Compound; Space group; Case; Functional; Remark; Result
Ga2Al3P3Sb2; R3m; -; LDA; doubtful: it includes the strain energy of another functional's geometry; energy of formation -0.31 eV per atom
LiNbIrTl; F-43m; -; BEEF-vdW; -; calculated band gap 0.63 eV
CdSc4Zr; P4/mmm; -; PBEsol; -; volume 22.5 Å³ per atom
ZnLa2; P4/mmm; -; MACE-MPA-0 (machine-learned potential); without LO-TO splitting; top optical phonon 111 cm⁻¹
LaPd2Al3; P6/mmm; -; PET-OMAD-S (machine-learned potential); -; bulk modulus 101 GPa
Ag5Cu; Pmmm; -; GAM; -; volume 18.2 Å³ per atom
C2Br4S2; P2_1/c; -; r2SCAN+D3(BJ); without LO-TO splitting; top optical phonon 813 cm⁻¹
Nb4Ti2Mo3; P-3m1; -; PBEsol; -; resistivity at 300 K 33.4 μΩ cm
La2SrIn; P4/mmm; -; PBEsol; -; energy of formation -0.16 eV per atom
Be2Sn2BiSb3; C2; -; HSE06; -; calculated band gap 0.46 eV
Ca2ScAg3; P4/mmm; -; HSE06; without LO-TO splitting; top optical phonon 173 cm⁻¹
LaZnSi; I-4m2; in the LaAuSi lattice; r2SCAN; -; "mean distance to the nearest neighbour 2.750 Å; mean distance from the Zn site to its 3 nearest neighbours 2.528 Å"